First-principles data

trigonal Hf2ZrSn2Se10 (space group #164) was studied in rev-vdW-DF2, where its ΔH_f equals -0.94 eV atom⁻¹.
cubic AlNb2Mo (space group #225) was studied in DFT (PBEsol), where its ΔH_f equals -0.07 eV atom⁻¹.
Na3MoO4 (space group I-42m) was studied in DFT (r2SCAN), where its ΔH_f equals -2.02 eV atom⁻¹.
Within DFT (r2SCAN), orthorhombic ZnSi5 (space group #65) is found to have a ΔH_f of 0.65 eV atom⁻¹.
HfNbV2N4 (space group P4/mmm) was studied in DFT (PBEsol), where its ΔH_f equals -1.34 eV atom⁻¹.
orthorhombic Ti6Mn5Al (space group #71) was studied in optB86b-vdW (remark: doubtful: it includes the strain energy of another functional's geometry), where its ΔH_f equals -0.32 eV atom⁻¹.
Within DFT (r2SCAN), monoclinic Ta2TiO6 (space group #12) (C2/m ordered phase, 33% dissimilar pairs) is found to have a ΔH_f of -3.06 eV atom⁻¹.
Within DFT (LDA), trigonal ordered Hf0.25Zr0.75Se1.5Te0.5 (space group #156) (remark: doubtful: it includes the strain energy of another functional's geometry) is found to have a ΔH_f of -1.21 eV atom⁻¹.
orthorhombic YLuSi2 (space group #38) was studied in DFT (PBEsol), where its ΔH_f equals -0.89 eV atom⁻¹.
monoclinic Fe2S3N (space group #9) was studied in PET-OMat-S (machine-learned potential), where its ΔH_f equals -0.21 eV atom⁻¹.
LaY2Co4Pb2 (space group C2/m) was studied in DFT (PBEsol), where its ΔH_f equals -0.17 eV atom⁻¹.
Within DFT (r2SCAN), monoclinic YbPt5 (space group #8) is found to have a ΔH_f of -0.55 eV atom⁻¹.
tetragonal Zr8Nb (space group #139) was studied in BEEF-vdW (remark: doubtful: it includes the strain energy of another functional's geometry), where its ΔH_f equals 0.08 eV atom⁻¹.
orthorhombic Ag2HgGeS2Se2 (space group #42) was studied in WC (remark: doubtful: it includes the strain energy of another functional's geometry), where its ΔH_f equals -0.19 eV atom⁻¹.
Within PET-OMAD-S (machine-learned potential), Pb2ZnHgTe4 (space group P2/m) is found to have a ΔH_f of -0.21 eV atom⁻¹.
tetragonal NbZn2 (space group #139) was studied in DFT (LDA), where its ΔH_f equals -0.17 eV atom⁻¹.
rhombohedral MnInAsSe (space group #160) was studied in SevenNet-0 (machine-learned potential) (remark: not the ground state), where its ΔH_f equals -0.26 eV atom⁻¹.
trigonal BaY2Se3 (space group #164) (P-3m1 configuration) was studied in hybrid DFT (HSE06) (remark: doubtful: it includes the strain energy of another functional's geometry), where its ΔH_f equals -2.05 eV atom⁻¹.
Cr3Mo3Ge2 (space group R32) was studied in MS-B86bl, where its ΔH_f equals -0.07 eV atom⁻¹.
Within PET-OMat-S (machine-learned potential), rhombohedral Pd3Ni3Ag2AuSn6 (space group #146) is found to have a ΔH_f of -0.28 eV atom⁻¹.
tetragonal Ag8Ga (space group #139) was studied in hybrid DFT (HSE06), where its ΔH_f equals -0.01 eV atom⁻¹.
Within MS-PBEl, K4Au4SnSi (space group C2) (remark: doubtful: it includes the strain energy of another functional's geometry) is found to have a ΔH_f of -0.24 eV atom⁻¹.
orthorhombic CaLaAgS2Se (space group #63) was studied in AM05 (remark: doubtful: it includes the strain energy of another functional's geometry), where its ΔH_f equals -1.56 eV atom⁻¹.
infinite-layer YNiO2 (space group P4/mmm) was studied in RPA@r2SCAN (remark: doubtful: it includes the strain energy of another functional's geometry), where its ΔH_f equals -2.33 eV atom⁻¹.
Within DFT (r2SCAN), orthorhombic NbPd2 (space group #71) is found to have a ΔH_f of -0.45 eV atom⁻¹.
Within PET-OMAD-S (machine-learned potential), cubic Pt2CuZn (space group #225) is found to have a ΔH_f of -0.35 eV atom⁻¹.
Within MACE-MPA-0 (machine-learned potential), RuPt8 (space group I4/mmm) is found to have a ΔH_f of 0.00 eV atom⁻¹.
tetragonal Mn3CoSn4 (space group #123) was studied in DFT (PBEsol), where its ΔH_f equals 0.21 eV atom⁻¹.
hexagonal W2Ir3Pt3 (space group #187) was studied in DFT (r2SCAN) (remark: doubtful: it includes the strain energy of another functional's geometry), where its ΔH_f equals -0.20 eV atom⁻¹.
rhombohedral Sb2S2Se (space group #166) was studied in r2SCAN+D3(BJ), where its ΔH_f equals -0.27 eV atom⁻¹.
trigonal Hf2Sn3Te10 (space group #164) was studied in MS-B86bl (remark: doubtful: it includes the strain energy of another functional's geometry), where its ΔH_f equals -0.37 eV atom⁻¹.
C2HgN2S2 (space group Cmce) was studied in r2SCAN+D3(BJ), where its ΔH_f equals 0.59 eV atom⁻¹. Experimentally, C2HgN2S2 (C2/m) has a formation enthalpy of 50.2 kcal/mol.